{"compound": "Ti4K5O6F9", "space_group": "P-3m1, No. 164", "method": "r²SCAN", "stabilization energy due to electron self-trapping [eV]": 0.58, "depth of the electron polaron state below the conduction band minimum [eV]": 1.51, "electron self-trapping energy at a metal or metalloid site [eV]": 0.58}
{"compound": "In2Hf2C", "space_group": "R-3m, No. 166", "method": "r²SCAN", "theoretical density [g/cm^3]": 10.23, "ΔE vs. competing phases [meV/atom]": 34, "atomisation energy per atom [eV/atom]": 5.65, "electronic density of states at the Fermi level N(E_F) [per eV per atom]": 0.33}
{"compound": "Al2USi (001) surface", "space_group": "P4/mmm, No. 123", "method": "the study of adsorption in HSE06+D4 (starting from r²SCAN's structures)", "HSE06+D4 adsorption energy of hydrogen [eV]": -0.14}
{"compound": "SnWO4", "space_group": "P21/c", "system": "(100) surface", "method": "r²SCAN", "E_ads(H2O) [eV]": -0.66}
{"compound": "LiB26N26", "space_group": "R-3, No. 148", "method": "r²SCAN+D4", "remark": "the magnetic order is undecided", "magnetic moment [Bohr magnetons per atom]": 0.02}
{"compound": "TaZrRa2O6", "space_group": "R-3m, No. 166", "method": "r²SCAN", "magnetic moment [Bohr magnetons per atom]": 0.00}
{"compound": "Bi7BePd16", "space_group": "P-1, No. 2", "method": "r²SCAN", "calculated electronic band gap [eV]": 0.00}
{"compound": "Ni3MgBaO8", "space_group": "R-3m, No. 166", "method": "r²SCAN+U", "calculated minimum direct band gap [eV]": 1.65}
{"compound": "Al2BeHg3Cu2Te8", "space_group": "P-4, No. 81", "method": "r²SCAN+rVV10", "bulk modulus K [GPa]": 52}
{"compound": "CdPbBr4 (001) surface", "space_group": "P2_12_12_1, No. 19", "method": "r²SCAN+rVV10", "E_surf [J m⁻²]": 0.25}
{"compound": "ScLiTe2", "space_group": "R-3m, No. 166", "method": "r²SCAN+rVV10", "ΔH_f [eV/atom]": -1.38}
{"compound": "Ga4Mg5Li2Te12", "space_group": "I-4, No. 82", "method": "r²SCAN", "volume [Å³ per atom]": 32.1}
{"compound": "Y2ThNi2", "space_group": "C2/m", "method": "r²SCAN", "bulk modulus K [GPa]": 68}
{"compound": "Nb2ZrN3", "space_group": "P6_3/mmc, No. 194", "method": "r²SCAN", "ΔH_f [eV/atom]": -1.45}
{"compound": "PuCuOS", "space_group": "P4/nmm, No. 129", "method": "r²SCAN+rVV10", "remark": "the magnetic order is undecided", "magnetic moment [Bohr magnetons per atom]": 1.25}
{"compound": "ordered CdSn0.5Si0.5As2", "space_group": "I-4, No. 82", "method": "DD-RSH-CAM with spin-orbit coupling", "calculated E_g^dir − E_g (DD-RSH-CAM) [eV]": 0.00}